Computed values

[HSE06 hybrid DFT] HfZr3O8 (I-42m): formation energy referenced to the P42/nmc phases of HfO2 and ZrO2 = 0.664 meV per atom